| Crystal | Space group | Case | Method | Result |
|---|---|---|---|---|
| Cd12SnSi11P18As6 | P1 | - | DFT-HSE06 | lattice parameter a 10.56 Å; unit cell dimension b 10.56 Å; unit-cell edge length c 11.58 Å |
| orthorhombic RuB2 | - | W dopant on a Ru site (W_Ru), site fraction 1/8 | DFT-PBEsol | substitution energy E_sub -0.24 eV |